Calculated properties

Ta2Ni3Ir (R-3m) (using the Ta2CoNi3 cell parameters) was studied in r²SCAN, where its density of states within about 0.2 eV of the Fermi level equals 0.992 states/eV per atom.